Relaxed structures from a DFT study of the gas-phase insertion TaI5 + GeH2 → Ta(GeH2I)I4

They can include metastable forms and fragments. Learned potentials proposed many of the starting structures.

A free molecule (1 Ge, 2 H, 5 I and 1 Ta atoms, singlet), relaxed in ωB97X-D3(BJ):
9
pbc="F F F"
Ta 0.891 0.329 0.447
Ge -1.503 -0.242 -0.426
H -2.45 -1.276 0.203
H -2.251 0.532 -1.523
I 0.273 -1.62 -1.668
I 0.666 2.135 -1.481
I 0.263 -1.638 2.11
I 0.718 2.122 2.313
I 3.393 -0.341 0.026

The reactants' complex (1 Ge, 2 H, 5 I and 1 Ta atoms, singlet), relaxed in ωB97X-D3(BJ):
9
pbc="F F F"
Ta 0.19 -0.07 -0.884
I -0.859 0.607 -3.167
I -1.69 1.512 0.492
I 1.797 2.026 -0.607
I 2.205 -1.641 -1.376
I -1.389 -2.103 -0.311
Ge 0.02 0.59 2.325
H 0.674 -0.271 0.96
H -0.947 -0.649 2.568
